{"compound": "hydrolysis of Si(OH)2F–OSiH3 (a cluster mimicking SiO2) at the Si–O bond promoted by HF(aq)", "system": "plus 3 explicit H2O, etchant conc. 1 M, proceeding associatively", "method": "ωB97M-V/SMD//B3LYP-D4", "remark": "this method missed its lab check", "relative Gibbs energy of the pre-reactive complex (25 °C, separated reactants as zero) [kJ mol⁻¹]": 18.2, "Gibbs free energy of the first transition state (Si-O bond formation and H transfer) relative to the separated reactants at 25 °C [kJ mol⁻¹]": 67.1, "Gibbs energy change from the separated reactants to the first intermediate (adduct) at 25 °C [kJ mol⁻¹]": 61.8, "Gibbs free energy change from the separated reactants to the second intermediate, an adduct, at 25 °C [kJ mol⁻¹]": 58.5, "TS3 free energy vs. free reactants (Si-O bond rupture, 25 °C) [kJ mol⁻¹]": 59.0, "relative free energy of the product complex (PC) at 25 °C, with the sum of the isolated reactants set to zero [kJ mol⁻¹]": 32.7}
{"compound": "the aqueous cleavage of the Si-O bond of Si(OSiH3)2(OCH3)-OSiH3 (a cluster model of SiO2) by water (helped by H3PO4)", "system": "3 further explicit waters, etchant at 1 mol/L, associative path", "method": "ωB97M-V/C-PCM//B3LYP-D4", "remark": "this method missed its lab check", "relative Gibbs energy of the pre-reactive complex (25 °C, separated reactants as zero) [kJ mol⁻¹]": 21.6, "activation free energy from the separated reactants to the first transition state (Si–O bond formation) at 25 °C [kJ mol⁻¹]": 77.6, "Gibbs energy change from the separated reactants to the first intermediate (adduct) at 25 °C [kJ mol⁻¹]": 78.6, "relative Gibbs energy of TS2 (hydrogen transfer, 25 °C, separated reactants as zero) [kJ mol⁻¹]": 106.3, "Gibbs free energy change from the separated reactants to the second intermediate, an adduct, at 25 °C [kJ mol⁻¹]": 105.4, "G(TS3, H transfer) − G(isolated reactants) at 25 °C [kJ mol⁻¹]": 114.2}
{"compound": "Si-Si scission by H2O(l) (Si model cluster: SiH2(OH)-SiH2SiH3)", "system": "adduct-free direct route in pure H₂O, 3 explicit waters in addition to the reactants", "method": "ωB97M-V/SMD//B3LYP-D4", "remark": "this method missed its lab check", "relative Gibbs energy of the pre-reactive complex (25 °C, separated reactants as zero) [kJ mol⁻¹]": 15.3, "free energy of the first transition state (Si–O bond formation, Si–Si bond breaking and hydrogen transfer) with respect to the isolated reactants at 25 °C [kJ mol⁻¹]": 91.0, "Gibbs free energy of the intermediate (bond cleaved, new group on the central atom) relative to the separated reactants at 25 °C [kJ mol⁻¹]": 68.0, "Gibbs free energy of TS2 (2 H transfers) relative to the separated reactants at 25 °C [kJ mol⁻¹]": 73.2, "relative free energy of the product complex (PC) at 25 °C, with the sum of the isolated reactants set to zero [kJ mol⁻¹]": -86.8}
{"compound": "hydrolysis of the Ge-H bond of GeH(SiH3)2-H (SiGe cluster model) in water", "system": "adduct-free direct route in pure H₂O, 3 explicit waters in addition to the reactants", "method": "PBE0-D3(BJ)/SMD//B3LYP-D4", "remark": "this method missed its lab check", "relative Gibbs energy of the pre-reactive complex (25 °C, separated reactants as zero) [kJ mol⁻¹]": 21.1, "Gibbs free energy of activation for Ge–O bond formation, Ge–H bond cleavage and 4 H transfers at 25 °C relative to the separated reactants [kJ mol⁻¹]": 177.1, "relative free energy of the product complex (PC) at 25 °C, with the sum of the isolated reactants set to zero [kJ mol⁻¹]": 31.6}
{"compound": "aqueous cleavage of the Ge-O bond of Ge(GeH3)3-OH (a cluster model of germanium) by HF with H3O⁺", "system": "associative route in 1 M pre-associated etchant with 3 extra explicit solvent waters", "method": "ωB97M-V/SMD//B3LYP-D4", "remark": "this method missed its lab check", "relative Gibbs energy of the pre-reactive complex (25 °C, separated reactants as zero) [kJ mol⁻¹]": 2.2, "Gibbs free energy of the first transition state (Ge-F bond formation and H transfer) relative to the separated reactants at 25 °C [kJ mol⁻¹]": 10.1, "Gibbs free energy change for forming the intermediate adduct from the separated reactants at 25 °C [kJ mol⁻¹]": 3.9, "ΔG‡ of the second TS (Ge–O scission with H transfer, 25 °C) measured from the separated reactants [kJ mol⁻¹]": 4.3, "relative free energy of the product complex (PC) at 25 °C, with the sum of the isolated reactants set to zero [kJ mol⁻¹]": -8.9}
{"compound": "Si–C bond cleavage in Si(CH2SiH3)2F-CH2SiH3 (SiC or SiCO cluster model) via acid hydrolysis with H3O⁺ in water", "system": "3 additional explicit water molecules, 1 M etchant, direct pathway without adduct formation", "method": "r2SCAN-D4/SMD//B3LYP-D4", "remark": "this method missed its lab check; probably too high, as the hydronium must stay beside the bond", "relative Gibbs energy of the pre-reactive complex (25 °C, separated reactants as zero) [kJ mol⁻¹]": 39.9, "Gibbs energy of the first transition state relative to the separated reactants (2 H transfers, 25 °C) [kJ/mol]": 158.7, "Gibbs energy change on forming the intermediate (bond not yet broken) from the isolated reactants at 25 °C [kJ mol⁻¹]": 155.7, "relative free energy of the product complex (PC) at 25 °C, with the sum of the isolated reactants set to zero [kJ mol⁻¹]": -48.3}
{"compound": "ethylenediamine-promoted Si–Ge bond hydrolysis of the SiGe cluster model SiH2(GeH3)-GeH3 in water", "system": "plus 3 explicit H2O, etchant conc. 1 M, proceeding associatively", "method": "r2SCAN-D4/SMD//B3LYP-D4", "remark": "this method missed its lab check", "relative Gibbs energy of the pre-reactive complex (25 °C, separated reactants as zero) [kJ mol⁻¹]": 25.2, "activation free energy from the separated reactants to the first transition state (Si–O bond formation) at 25 °C [kJ mol⁻¹]": 66.2, "Gibbs energy change from the separated reactants to the first intermediate (adduct) at 25 °C [kJ mol⁻¹]": 45.4, "Gibbs energy of the 2nd intermediate with respect to the infinitely separated reactants at 25 °C (bond ruptured, new group attached to the centre) [kJ mol⁻¹]": 30.7, "G(TS3, H transfer) − G(isolated reactants) at 25 °C [kJ mol⁻¹]": 35.5, "relative free energy of the product complex (PC) at 25 °C, with the sum of the isolated reactants set to zero [kJ mol⁻¹]": -31.0}
{"compound": "Sn–O bond-breaking reaction of H3PO4 with the Sn(CH3)(OH)2-OSn(OH)2CH3 cluster (Sn-oxo photoresist model) in water", "system": "pathway with the entering group first bound to the metal, at 1 M etchant with 3 more explicit waters", "method": "LC-ωPBE-D3(BJ)/SMD//B3LYP-D4", "remark": "this method missed its lab check; includes the metal's uptake of water; the metal may hold too few waters; forms with a further bridge, which can be much lower, were left out", "relative Gibbs energy of the pre-reactive complex (25 °C, separated reactants as zero) [kJ mol⁻¹]": -22.5, "ΔG of the first intermediate (bond unbroken, new non-aqua ligand on the metal) vs. separated reactants at 25 °C [kJ mol⁻¹]": -24.7, "Gibbs free energy of TS2 (3 H transfers) relative to the separated reactants at 25 °C [kJ mol⁻¹]": -18.8, "relative Gibbs energy ΔG of INT2 (bond uncleaved, incoming non-water group bound to the metal, 25 °C, separated reactants as zero) [kJ mol⁻¹]": -39.5, "relative free energy of the product complex (PC) at 25 °C, with the sum of the isolated reactants set to zero [kJ mol⁻¹]": -34.0}
{"compound": "Si–Si bond oxidation in Si(SiH3)2(OH)-SiH3 (Si cluster model) by aqueous HO2⁻", "system": "4 additional explicit water molecules, 1 M etchant, stepwise oxidation", "method": "ωB97M-V/C-PCM//B3LYP-D4", "remark": "this method missed its lab check", "relative Gibbs energy of the pre-reactive complex (25 °C, separated reactants as zero) [kJ mol⁻¹]": -21.1, "activation free energy from the separated reactants to the first transition state (Si–O bond formation) at 25 °C [kJ mol⁻¹]": 9.7, "Gibbs free energy change for forming the intermediate adduct from the separated reactants at 25 °C [kJ mol⁻¹]": -12.3, "second transition-state free energy at 25 °C for silicon–oxygen bond formation with hydrogen transfer and cleavage of the Si–Si and O–O bonds, referenced to infinitely separated reactants [kJ mol⁻¹]": 14.0, "relative free energy of the product complex (PC) at 25 °C, with the sum of the isolated reactants set to zero [kJ mol⁻¹]": -539.7}
{"compound": "aqueous cleavage of the Sn-O bond of Sn(OH)3-OGa(OH)2(H2O) (a cluster model of an oxide of In, Ga, Zn or Sn, such as IGZO or ITO) by HCl", "system": "microsolvated by 3 additional H2O, c(preassociated etchant) = 1 mol/L, entering ligand first adds to the metal center", "method": "r2SCAN-D4/SMD//B3LYP-D4", "remark": "this method missed its lab check; includes the metal's uptake of water; the metal may hold too few waters; forms with a further bridge, which can be much lower, were left out", "relative Gibbs energy of the pre-reactive complex (25 °C, separated reactants as zero) [kJ mol⁻¹]": -90.3, "activation free energy from the separated reactants to the first transition state (Sn–Cl bond formation) at 25 °C [kJ mol⁻¹]": -49.7, "ΔG of the first intermediate (bond unbroken, new non-aqua ligand on the metal) vs. separated reactants at 25 °C [kJ mol⁻¹]": -82.8, "Gibbs free energy of TS2 (2 H transfers) relative to the separated reactants at 25 °C [kJ mol⁻¹]": -81.8, "relative Gibbs energy ΔG of INT2 (bond uncleaved, incoming non-water group bound to the metal, 25 °C, separated reactants as zero) [kJ mol⁻¹]": -109.3, "TS3 free energy vs. free reactants (Sn-O bond rupture, 25 °C) [kJ mol⁻¹]": -62.0}
{"compound": "cleavage of the Si–N bond by aqueous OH⁻ in the Si(OH)3-NHBH2 cluster model of SiBN", "system": "plus 3 explicit H2O, etchant conc. 1 M, proceeding associatively", "method": "ωB97M-V/C-PCM//B3LYP-D4", "remark": "this method missed its lab check", "relative Gibbs energy of the pre-reactive complex (25 °C, separated reactants as zero) [kJ mol⁻¹]": -17.0, "activation free energy from the separated reactants to the first transition state (Si–O bond formation) at 25 °C [kJ mol⁻¹]": 36.2, "Gibbs free energy change for forming the intermediate adduct from the separated reactants at 25 °C [kJ mol⁻¹]": 9.8, "ΔG‡ of the second TS (Si–N scission with H transfer, 25 °C) measured from the separated reactants [kJ mol⁻¹]": 46.7, "relative free energy of the product complex (PC) at 25 °C, with the sum of the isolated reactants set to zero [kJ mol⁻¹]": -55.9}
{"compound": "HF2⁻-mediated Si–N bond breaking in the Si(NH2)F2-NH2 cluster model of silicon nitride in water", "system": "plus 3 explicit H2O, etchant conc. 1 M, proceeding associatively", "method": "ωB97M-V/C-PCM//B3LYP-D4", "remark": "this method missed its lab check", "relative Gibbs energy of the pre-reactive complex (25 °C, separated reactants as zero) [kJ mol⁻¹]": 32.2, "activation free energy from the separated reactants to the first transition state (Si–F bond formation) at 25 °C [kJ mol⁻¹]": 45.7, "Gibbs energy change from the separated reactants to the first intermediate (adduct) at 25 °C [kJ mol⁻¹]": 4.9, "Gibbs free energy of TS2 (2 H transfers) relative to the separated reactants at 25 °C [kJ mol⁻¹]": 14.3, "Gibbs free energy change from the separated reactants to the second intermediate, an adduct, at 25 °C [kJ mol⁻¹]": -21.7, "G(TS3, Si-F forming) − G(separated reactants) at 25 °C [kJ mol⁻¹]": 3.4}
{"compound": "the aqueous cleavage of the Si-O bond of Si(OH)3-OSiH3 (a cluster model of SiO2) by HF", "system": "3 further explicit waters, etchant at 1 mol/L, associative path", "method": "ωB97M-V/C-PCM//B3LYP-D4", "remark": "this method missed its lab check", "relative Gibbs energy of the pre-reactive complex (25 °C, separated reactants as zero) [kJ mol⁻¹]": 19.2, "ΔG(separated reactants → TS1) for Si-F formation with 2 H transfers at 25 °C [kJ mol⁻¹]": 67.5, "Gibbs energy change from the separated reactants to the first intermediate (adduct) at 25 °C [kJ mol⁻¹]": 39.2, "Gibbs free energy change from the separated reactants to the second intermediate, an adduct, at 25 °C [kJ mol⁻¹]": 40.1, "relative free energy of the product complex (PC) at 25 °C, with the sum of the isolated reactants set to zero [kJ mol⁻¹]": 13.2}
{"compound": "aqueous-phase Ge-H cleavage reaction between HF and the GeH(SiH3)2-H cluster representing SiGe", "system": "3 additional explicit water molecules, 1 M etchant, direct pathway without adduct formation", "method": "PBE0-D3(BJ)/SMD//B3LYP-D4", "remark": "this method missed its lab check", "relative Gibbs energy of the pre-reactive complex (25 °C, separated reactants as zero) [kJ mol⁻¹]": 27.8, "Gibbs free energy of activation for Ge–F bond formation, Ge–H bond cleavage and 4 H transfers at 25 °C relative to the separated reactants [kJ mol⁻¹]": 143.6, "relative free energy of the product complex (PC) at 25 °C, with the sum of the isolated reactants set to zero [kJ mol⁻¹]": 35.2}
{"compound": "HCl-induced splitting of Ga(OH)2(H2O)-NHGa(OH)2(H2O) (GaN model cluster) at its Ga–N bond under aqueous conditions", "system": "microsolvated by 3 additional H2O, c(preassociated etchant) = 1 mol/L, entering ligand first adds to the metal center", "method": "LC-ωPBE-D3(BJ)/SMD//B3LYP-D4", "remark": "this method missed its lab check; includes the metal's uptake of water; the metal may hold too few waters; forms with a further bridge, which can be much lower, were left out", "relative Gibbs energy of the pre-reactive complex (25 °C, separated reactants as zero) [kJ mol⁻¹]": -20.5, "relative Gibbs energy ΔG of the intermediate (bond uncleaved, incoming non-water group bound to the metal, 25 °C, separated reactants as zero) [kJ mol⁻¹]": -54.9, "ΔG_TS2 relative to the free reactants (Ga-N breaking, T = 25 °C) [kJ mol⁻¹]": 7.4, "relative free energy of the product complex (PC) at 25 °C, with the sum of the isolated reactants set to zero [kJ mol⁻¹]": -62.1}
{"compound": "cleavage of the Ga–Sb bond by aqueous OH⁻ in the GaCl2(H2O)-SbH2 cluster model of GaSb", "system": "1 M etchant, +3 explicit H2O, hydrolytic cleavage", "method": "PBE0-D3(BJ)/SMD//B3LYP-D4", "remark": "this method missed its lab check; includes the metal's uptake of water; the metal may hold too few waters", "relative Gibbs energy of the pre-reactive complex (25 °C, separated reactants as zero) [kJ mol⁻¹]": -61.3, "Gibbs energy at 25 °C of the activated complex (formation of Ga–O, rupture of Ga–Sb, 2 hydrogen transfers) taking the separated reactants as zero [kJ mol⁻¹]": 108.2, "relative free energy of the product complex (PC) at 25 °C, with the sum of the isolated reactants set to zero [kJ mol⁻¹]": -38.3}
{"compound": "Ge-O bond-breaking step in wet etching of GeO2 (modeled by the GeCl2(OH)-OGeH3 cluster) by liquid water", "system": "model with 3 extra explicit waters, reacting associatively in pure water", "method": "ωB97M-V/SMD//B3LYP-D4", "remark": "this method missed its lab check", "relative Gibbs energy of the pre-reactive complex (25 °C, separated reactants as zero) [kJ mol⁻¹]": 16.3, "activation free energy from the separated reactants to the first transition state (Ge–O bond formation) at 25 °C [kJ mol⁻¹]": 27.5, "Gibbs energy change from the separated reactants to the first intermediate (adduct) at 25 °C [kJ mol⁻¹]": 13.8, "relative Gibbs energy of TS2 (hydrogen transfer, 25 °C, separated reactants as zero) [kJ mol⁻¹]": 27.1, "Gibbs free energy change from the separated reactants to the second intermediate, an adduct, at 25 °C [kJ mol⁻¹]": 24.7, "Gibbs free energy of the third intermediate (adduct) relative to the separated reactants at 25 °C [kJ mol⁻¹]": 16.6}
{"compound": "the aqueous cleavage of the Si-C bond of Si(OH)3-CH2SiH3 (a cluster model of SiC or SiCO) by water", "system": "no further explicit waters, etchant at 1 mol/L, direct path with no adduct", "method": "PBE0-D3(BJ)/SMD//B3LYP-D4", "remark": "this method missed its lab check", "relative Gibbs energy of the pre-reactive complex (25 °C, separated reactants as zero) [kJ mol⁻¹]": 5.5, "Gibbs energy of the transition state relative to the separated reactants (Si-O forms, Si-C breaks and H transfer, 25 °C) [kJ/mol]": 196.8, "relative free energy of the product complex (PC) at 25 °C, with the sum of the isolated reactants set to zero [kJ mol⁻¹]": -62.6}
{"compound": "wet-chemical oxidation of the Ge-H bond in a GeH(SiH3)(OH)-H cluster representing SiGe by aqueous HO2⁻", "system": "3 additional explicit water molecules, 1 M etchant, stepwise oxidation", "method": "ωB97M-V/C-PCM//B3LYP-D4", "remark": "this method missed its lab check", "relative Gibbs energy of the pre-reactive complex (25 °C, separated reactants as zero) [kJ mol⁻¹]": 4.8, "Gibbs free energy change for forming the intermediate adduct from the separated reactants at 25 °C [kJ mol⁻¹]": 8.2, "relative free energy of the product complex (PC) at 25 °C, with the sum of the isolated reactants set to zero [kJ mol⁻¹]": -365.7}
{"compound": "aqueous cleavage of the Si-C bond of Si(OH)3-CH2NH2 (a cluster model of a low-k film, as made or after a plasma) by acid hydrolysis with H3O⁺", "system": "plus 3 explicit H2O, etchant conc. 1 M, proceeding associatively", "method": "DLPNO-CCSD(T)/CBS//B3LYP-D4 plus ωB97M-V/SMD solvation", "remark": "this method missed its lab check", "relative Gibbs energy of the pre-reactive complex (25 °C, separated reactants as zero) [kJ mol⁻¹]": -43.4, "activation free energy from the separated reactants to the first transition state (Si–O bond formation) at 25 °C [kJ mol⁻¹]": -3.4, "Gibbs free energy change for forming the intermediate adduct from the separated reactants at 25 °C [kJ mol⁻¹]": -3.4, "ΔG(TS2) vs. separated reactants (Si–C scission, 2 H transfers, 25 °C) [kJ mol⁻¹]": 122.4, "relative free energy of the product complex (PC) at 25 °C, with the sum of the isolated reactants set to zero [kJ mol⁻¹]": -155.6}
{"compound": "aqueous-phase rupture of the Ge–Si linkage in Ge(SiH3)(OH)2-SiH3, a cluster mimicking SiGe, by a pair of HF molecules", "system": "3 more waters included explicitly, 1 mol dm⁻³ etchant with its components already associated, proceeds directly with no adduct", "method": "ωB97M-V/C-PCM//B3LYP-D4", "remark": "this method missed its lab check", "relative Gibbs energy of the pre-reactive complex (25 °C, separated reactants as zero) [kJ mol⁻¹]": 18.9, "ΔG‡ of the first step (concerted Ge–F formation and Ge–Si cleavage) measured from the separated reactants at 25 °C [kJ mol⁻¹]": 162.3, "Gibbs free energy of the intermediate (bond cleaved, new group on the central atom) relative to the separated reactants at 25 °C [kJ mol⁻¹]": 158.6, "relative free energy of the product complex (PC) at 25 °C, with the sum of the isolated reactants set to zero [kJ mol⁻¹]": -16.4}
{"compound": "aqueous reaction Si(NH2)2(OH)-NHSiH3 + F⁻ + NH4⁺ (Si–N cleavage, silicon nitride cluster model)", "system": "associative route in 1 M pre-associated etchant with 3 extra explicit solvent waters", "method": "r2SCAN-D4/SMD//B3LYP-D4", "remark": "this method missed its lab check", "relative Gibbs energy of the pre-reactive complex (25 °C, separated reactants as zero) [kJ mol⁻¹]": 4.8, "activation free energy from the separated reactants to the first transition state (Si–F bond formation) at 25 °C [kJ mol⁻¹]": 38.4, "Gibbs energy change from the separated reactants to the first intermediate (adduct) at 25 °C [kJ mol⁻¹]": 22.1, "Gibbs free energy change from the separated reactants to the second intermediate, an adduct, at 25 °C [kJ mol⁻¹]": -20.7, "Gibbs free energy of the third intermediate (adduct) relative to the separated reactants at 25 °C [kJ mol⁻¹]": -5.3, "TS4 Gibbs energy ΔG referenced to the separate reactants at 25 °C (transfer of hydrogen) [kJ mol⁻¹]": 22.4}
{"compound": "aqueous cleavage of the Si-O bond of Si(OH)2-O in the ring Si(OH)2O(SiH2O) (a cluster model of strained SiO2) by acid hydrolysis with H3O⁺", "system": "plus 3 explicit H2O, etchant conc. 1 M, proceeding associatively", "method": "ωB97M-V/SMD//B3LYP-D4", "remark": "this method missed its lab check; probably too high, as the hydronium must stay beside the bond", "relative Gibbs energy of the pre-reactive complex (25 °C, separated reactants as zero) [kJ mol⁻¹]": 32.0, "activation free energy from the separated reactants to the first transition state (Si–O bond formation) at 25 °C [kJ mol⁻¹]": 47.9, "Gibbs energy change from the separated reactants to the first intermediate (adduct) at 25 °C [kJ mol⁻¹]": 39.9, "relative Gibbs energy of TS2 (hydrogen transfer, 25 °C, separated reactants as zero) [kJ mol⁻¹]": 41.7, "Gibbs free energy change from the separated reactants to the second intermediate, an adduct, at 25 °C [kJ mol⁻¹]": 39.2, "ΔG of TS3 vs. separated reactants (Si-O bond breaking, 3 H transfers, 25 °C) [kJ mol⁻¹]": 49.8}
{"compound": "aqueous reaction Si(NH2)3-NH2 + HF + H3PO4 (Si–N cleavage, silicon nitride cluster model)", "system": "associative route in 1 M pre-associated etchant with 3 extra explicit solvent waters", "method": "r2SCAN-D4/SMD//B3LYP-D4", "remark": "this method missed its lab check", "relative Gibbs energy of the pre-reactive complex (25 °C, separated reactants as zero) [kJ mol⁻¹]": -43.4, "activation free energy from the separated reactants to the first transition state (Si–F bond formation) at 25 °C [kJ mol⁻¹]": -16.7, "Gibbs energy change from the separated reactants to the first intermediate (adduct) at 25 °C [kJ mol⁻¹]": -100.3, "Gibbs free energy change from the separated reactants to the second intermediate, an adduct, at 25 °C [kJ mol⁻¹]": -95.8, "ΔG‡ of TS3 for Si–O formation with H transfer at 25 °C, measured from the separated reactants [kJ mol⁻¹]": -72.5, "Gibbs free energy of the third intermediate (adduct) relative to the separated reactants at 25 °C [kJ mol⁻¹]": -149.5}
{"compound": "the aqueous oxidation of the Si-Si bond of SiH-Si across the dimer of a nine-atom cage cut from Si(100) and capped with H (a cluster model of silicon) by HO2⁻", "system": "3 further explicit waters, etchant at 1 mol/L, multistep oxidation", "method": "PBE0-D3(BJ)/SMD//B3LYP-D4", "remark": "this method missed its lab check", "relative Gibbs energy of the pre-reactive complex (25 °C, separated reactants as zero) [kJ mol⁻¹]": 22.9, "activation free energy from the separated reactants to the first transition state (Si–O bond formation) at 25 °C [kJ mol⁻¹]": 35.4, "Gibbs energy change on forming the intermediate (bond not yet broken) from the isolated reactants at 25 °C [kJ mol⁻¹]": 21.3, "free energy of the second transition state (formation of the Si-O bond with cleavage of the Si-Si and O-O bonds) with respect to the isolated reactants at 25 °C [kJ mol⁻¹]": 37.9, "relative free energy of the product complex (PC) at 25 °C, with the sum of the isolated reactants set to zero [kJ mol⁻¹]": -460.9}
{"compound": "aqueous cleavage of the Si-Si bond of SiF-Si at a corner of a ten-atom cage cut from silicon and capped with H, as on a (111) face (a cluster model of silicon) by water", "system": "model with 3 extra explicit waters, reacting associatively in pure water", "method": "ωB97M-V/C-PCM//B3LYP-D4", "remark": "this method missed its lab check", "relative Gibbs energy of the pre-reactive complex (25 °C, separated reactants as zero) [kJ mol⁻¹]": 29.4, "activation free energy from the separated reactants to the first transition state (Si–O bond formation) at 25 °C [kJ mol⁻¹]": 84.2, "Gibbs free energy change for forming the intermediate adduct from the separated reactants at 25 °C [kJ mol⁻¹]": 74.7, "ΔG(TS2) vs. separated reactants (Si–Si cleavage, 2 H transfers, 25 °C) [kJ mol⁻¹]": 113.0, "relative free energy of the product complex (PC) at 25 °C, with the sum of the isolated reactants set to zero [kJ mol⁻¹]": -54.7}
{"compound": "the aqueous cleavage of the Ge-O bond of Ge(OH)3-OGeH3 (a cluster model of GeO2) by HF with H3O⁺", "system": "3 further explicit waters, etchant at 1 mol/L, its parts already together, associative path", "method": "PBE0-D3(BJ)/SMD//B3LYP-D4", "remark": "this method missed its lab check", "relative Gibbs energy of the pre-reactive complex (25 °C, separated reactants as zero) [kJ mol⁻¹]": 13.5, "ΔG(separated reactants → TS1) for Ge-F formation with 2 H transfers at 25 °C [kJ mol⁻¹]": 38.8, "Gibbs energy change from the separated reactants to the first intermediate (adduct) at 25 °C [kJ mol⁻¹]": 12.5, "Gibbs free energy of TS2 (2 H transfers) relative to the separated reactants at 25 °C [kJ mol⁻¹]": 19.6, "Gibbs free energy change from the separated reactants to the second intermediate, an adduct, at 25 °C [kJ mol⁻¹]": 8.5, "TS3 free energy vs. free reactants (Ge-O bond rupture, 25 °C) [kJ mol⁻¹]": 28.0}
{"compound": "Ge–Ge bond-breaking reaction between OH⁻ and GeH(SiH3)2-GeH3, a cluster model for SiGe, in water", "system": "3 additional explicit water molecules, 1 M etchant, direct pathway without adduct formation", "method": "ωB97M-V/SMD//B3LYP-D4", "remark": "this method missed its lab check", "relative Gibbs energy of the pre-reactive complex (25 °C, separated reactants as zero) [kJ mol⁻¹]": 33.8, "free energy of the first transition state (Ge–O bond formation, Ge–Ge bond breaking and hydrogen transfer) with respect to the isolated reactants at 25 °C [kJ mol⁻¹]": 91.3, "Gibbs free energy of the intermediate (bond cleaved, new group on the central atom) relative to the separated reactants at 25 °C [kJ mol⁻¹]": 86.1, "relative Gibbs energy of TS2 (hydrogen transfer, 25 °C, separated reactants as zero) [kJ mol⁻¹]": 117.6, "relative free energy of the product complex (PC) at 25 °C, with the sum of the isolated reactants set to zero [kJ mol⁻¹]": 48.8}
{"compound": "the aqueous cleavage of the Si-N bond of Si(OH)2-NH in the ring Si(OH)2NH(SiH2NH)2 (a cluster model of silicon nitride) by F⁻", "system": "3 further explicit waters, etchant at 1 mol/L, associative path", "method": "LC-ωPBE-D3(BJ)/SMD//B3LYP-D4", "remark": "this method missed its lab check", "relative Gibbs energy of the pre-reactive complex (25 °C, separated reactants as zero) [kJ mol⁻¹]": 29.7, "activation free energy from the separated reactants to the first transition state (Si–F bond formation) at 25 °C [kJ mol⁻¹]": 51.8, "Gibbs energy change from the separated reactants to the first intermediate (adduct) at 25 °C [kJ mol⁻¹]": 52.1, "relative Gibbs energy of TS2 (hydrogen transfer, 25 °C, separated reactants as zero) [kJ mol⁻¹]": 72.5, "Gibbs free energy change from the separated reactants to the second intermediate, an adduct, at 25 °C [kJ mol⁻¹]": 65.6, "relative free energy of the product complex (PC) at 25 °C, with the sum of the isolated reactants set to zero [kJ mol⁻¹]": -2.0}
{"compound": "Si(NH2)2(OH)-NHSiH3 + H3O⁺ acid hydrolysis reaction in water (Si–N cleavage, silicon nitride cluster model)", "system": "plus 3 explicit H2O, etchant conc. 1 M, proceeding associatively", "method": "LC-ωPBE-D3(BJ)/SMD//B3LYP-D4", "remark": "this method missed its lab check", "relative Gibbs energy of the pre-reactive complex (25 °C, separated reactants as zero) [kJ mol⁻¹]": -17.8, "activation free energy from the separated reactants to the first transition state (Si–O bond formation) at 25 °C [kJ mol⁻¹]": 3.0, "Gibbs energy change from the separated reactants to the first intermediate (adduct) at 25 °C [kJ mol⁻¹]": -20.2, "Gibbs free energy of TS2 (3 H transfers) relative to the separated reactants at 25 °C [kJ mol⁻¹]": -4.1, "Gibbs free energy change from the separated reactants to the second intermediate, an adduct, at 25 °C [kJ mol⁻¹]": -67.6, "G(TS3, Si-O forming) − G(separated reactants) at 25 °C [kJ mol⁻¹]": -18.6}
{"compound": "aqueous-phase Ge–H bond cleavage by H2O in a GeH(GeH3)2–H cluster representing germanium", "system": "adduct-free direct route in pure H₂O, 6 explicit waters in addition to the reactants", "method": "LC-ωPBE-D3(BJ)/SMD//B3LYP-D4", "remark": "this method missed its lab check", "relative Gibbs energy of the pre-reactive complex (25 °C, separated reactants as zero) [kJ mol⁻¹]": 15.5, "Gibbs free energy of activation for Ge–O bond formation, Ge–H bond cleavage and H transfer at 25 °C relative to the separated reactants [kJ mol⁻¹]": 190.4, "relative free energy of the product complex (PC) at 25 °C, with the sum of the isolated reactants set to zero [kJ mol⁻¹]": 21.8}
{"compound": "breaking of the silicon-silicon bond in SiH2(OH)-SiF3 (a molecular model of silicon) by HF under aqueous conditions", "system": "plus 3 explicit H2O, etchant conc. 1 M, proceeding associatively", "method": "LC-ωPBE-D3(BJ)/SMD//B3LYP-D4", "remark": "this method missed its lab check", "relative Gibbs energy of the pre-reactive complex (25 °C, separated reactants as zero) [kJ mol⁻¹]": 21.1, "ΔG(separated reactants → TS1) for Si-F formation with 2 H transfers at 25 °C [kJ mol⁻¹]": 31.9, "Gibbs energy change from the separated reactants to the first intermediate (adduct) at 25 °C [kJ mol⁻¹]": 24.4, "Gibbs energy change from the separated reactants to transition state 2 (Si–Si bond scission) at 25 °C [kJ mol⁻¹]": 51.9, "Gibbs energy of the 2nd intermediate with respect to the infinitely separated reactants at 25 °C (bond ruptured, new group attached to the centre) [kJ mol⁻¹]": 47.2, "ΔG‡ of TS3 for Si–O formation with H transfer at 25 °C, measured from the separated reactants [kJ mol⁻¹]": 32.5}